First-principles data

With HSE06, we obtain for Hf5Cs8O2H2F30 in #2 a theoretical Eg^dir of 6.89 eV.